| Crystal | Case | Method | Remark | E_mix (reference: Hf3TiS8 and Zr3TiS8 sheets of the same type) [meV atom⁻¹] |
|---|---|---|---|---|
| TiZrHf2S8 | free-standing 2D crystal | PBEsol+U | doubtful: it includes the strain energy of another functional's geometry | 0.34 |